First-principles data

* InAlSb2 in R3m: PET-OMat-S (machine-learned potential) B_0 43 GPa
* Hf2ZrSi3O12 in P1: SevenNet-l3i5+D3(BJ) (machine-learned potential) G_Hill 14.59 GPa, Hill Young's modulus E_H 38.81 GPa, Poisson's ratio (Hill) 0.330, aggregate compressional wave velocity V_P 3.784 km s⁻¹, v_t (polycrystal) 1.907 km s⁻¹, θ_D from elastic constants 249.3 K